Computed values

| compound | space group | system | method | average volume per atom [Å³/atom] |
|---|---|---|---|---|
| SrAuAs | P-6m2 | at 1 GPa | r²SCAN | 24.5 |